Computed values

* La5Lu3O12 [Pm]: r2SCAN meta-GGA ρ<sub>calc</sub> 8.087 g/cm^3, mean nearest-neighbor separation 2.321 Å, unit-cell edge length a 6.150 Å, cell length b 3.459 Å, c-axis lattice parameter 13.63 Å, conventional unit cell angle β 91.48 deg
* La<sub>2</sub>NiZn [R3m]: DFT (PBEsol) ΔE<sub>f</sub> -0.23 eV/atom
* alpha-lead dioxide [Pbcn], +3.6% shear strain between [001] and [100]: r2SCAN meta-GGA calculated band gap 0.00 eV; vs lab value: unstrained PbO2 (β, P42/mnm): optical gap 1.7 eV
* ordered In<sub>0.25</sub>Ga<sub>0.75</sub>P<sub>0.25</sub>As<sub>0.75</sub> [Amm2]: r2SCAN meta-GGA volume per atom 23.5 Å³/atom
* ordered CsCd<sub>0.5</sub>Mg<sub>0.5</sub>IBr<sub>2</sub> [I4/mmm]: PBEsol+D3 calculated minimum vertical band gap 0.933 eV
* Nb<sub>2</sub>MoRh [Fm-3m]: DFT (PBEsol) bulk modulus B 236 GPa
* Y<sub>2</sub>RuAl [P4/mmm]: revTPSS density of states within about 0.2 eV of the Fermi energy 0.528 states/eV per atom, average v<sub>F</sub> 4.797 10⁵ m/s
* Sr<sub>3</sub>La<sub>2</sub>O<sub>5</sub>Te [P4/mmm]: SevenNet-l3i5 (machine-learned potential) (remark: doubtful: it relaxed to a cell whose proportions differ from the given one's by over 8%) ΔE<sub>f</sub> -2.66 eV/atom
* La<sub>2</sub>TeSeH<sub>2</sub> [P-6m2]: PET-OMat-S (machine-learned potential) volume per atom 21.4 Å³/atom
* Zr<sub>2</sub>TiS<sub>3</sub>H<sub>3</sub>Br<sub>3</sub> [Cm]: MACE-MPA-0+D3(BJ) (machine-learned potential) (remark: without LO-TO splitting) highest phonon wavenumber at q = 0 (without LO–TO splitting) 1110 1/cm
* Zr<sub>3</sub>ZnGa<sub>3</sub>Ge<sub>2</sub> [P-62m]: r2SCAN meta-GGA ρ<sub>calc</sub> 7.359 g/cm^3, mean nearest-neighbor separation 2.622 Å, unit-cell edge length a 6.904 Å, c-axis lattice parameter 3.791 Å, ⟨d<sub>NN</sub>⟩ (Zr site, 11-fold coordination) 2.945 Å
* ZrIrGa5 [P4/mmm]: r2SCAN meta-GGA unit-cell edge length a 4.221 Å, c-axis lattice parameter 6.684 Å, ρ<sub>calc</sub> 8.813 g/cm^3, mean nearest-neighbor separation 2.623 Å
* In3Ga5Se5S3 [P3m1], at 3 GPa: r²SCAN+D3(BJ) (remark: without LO-TO splitting) highest phonon wavenumber at q = 0 (without LO–TO splitting) 336 1/cm
* Ti<sub>2</sub>SiC [P4/mmm], -1% uniaxial strain along [100]: r2SCAN meta-GGA c-axis lattice parameter 4.771 Å, ρ<sub>calc</sub> 4.264 g/cm^3, mean nearest-neighbor separation 2.354 Å, shortest C–neighbor distance in the first coordination shell 2.354 Å, largest C–ligand distance in the first coordination shell 2.385 Å, mean strain normal to the load axis 0.260 %
* cesium tribromide [P-1]: PET-OMAD-S (machine-learned potential) (remark: without LO-TO splitting) highest phonon wavenumber at q = 0 (without LO–TO splitting) 174 1/cm
* MgMoN<sub>2</sub> [P6<sub>3</sub>/mmc], +3% biaxial strain in the (10-10) plane: HSE06 hybrid DFT frequency of the lowest Γ-point optical mode (negative values denote imaginary frequencies) 105.7 1/cm
* ordered MgS<sub>0.5</sub>Te<sub>0.5</sub> [R3m]: DFT (PBEsol) ΔE<sub>f</sub> -1.06 eV/atom
* TlPS<sub>2</sub>Se<sub>2</sub> [P1]: DFT (PBEsol) elastic Debye temperature θ<sub>D</sub> 162.5 K
* K<sub>2</sub>Cd<sub>2</sub>OSe<sub>2</sub> [C2/m], +3% biaxial strain in the (010) plane, other dimensions held: r2SCAN meta-GGA (remark: without LO-TO splitting) highest phonon wavenumber at q = 0 (without LO–TO splitting) 544 1/cm
* Ti<sub>6</sub>Al<sub>3</sub>C<sub>2</sub>N [Cm]: r²SCAN+D3(BJ) density of states within about 0.4 eV of the Fermi energy 0.422 states/eV per atom, energy of mixing ΔE<sub>mix</sub> (reference states: Ti<sub>2</sub>AlN and Ti<sub>2</sub>AlC, both in space group R3m) -9.717 meV atom⁻¹
* Mg<sub>2</sub>PbSiAs<sub>4</sub> [I-4]: SevenNet-l3i5 (machine-learned potential) volume per atom 27.1 Å³/atom
* BeZnGe<sub>2</sub>Sb<sub>4</sub> [I-4]: DFT (PBEsol) ΔE<sub>f</sub> 0.05 eV/atom
* Y<sub>3</sub>GeSe<sub>2</sub> [C2/m]: mBEEF volume per atom 24.7 Å³/atom
* ordered ZnS<sub>0.5</sub>Se<sub>0.5</sub> [P-4m2], at 1.5 GPa: SCAN (remark: doubtful: the cell isn't fully relaxed) calculated band gap 2.24 eV